First-principles data

Within MACE-MPA-0 (machine-learned potential), Ga3As2N (I-4m2) is found to have a formation energy of -0.2 eV/atom.

GdInN2 (R-3m, rhombohedral) was studied in PBE, where its formation energy equals -0.7 eV/atom.

Ti substituting for Hf in C15 HfZn2 (Fd-3m) (1 in 8) was studied in PBEsol, where its substitution energy equals 0.1 eV.

The (101) facet of khatyrkite (Al2Cu) (thickness t = 5.7 Å) was studied in PBE, where its surface energy equals 1.1 J/m2.